Calculated properties

| compound | system | theory | remark | reaction enthalpy at 298 K [eV] |
|---|---|---|---|---|
| reaction Zn(C2H5)2(g) + MoO2Cl2(g) → Mo(s) + ZnCl2(g) + C2H6(g) + 2 CO(g) + 2 H2(g) | - | CCSD(T) with measured sublimation enthalpies | - | -0.01 |
| the reaction Ru(tmm)(CO)3(g) + H2(g) → Ru(s) + 2 C2H4(g) + 3 CO(g) | tmm: trimethylenemethane | ωB97M-V with measured sublimation enthalpies | this method missed its lab check | 1.15 |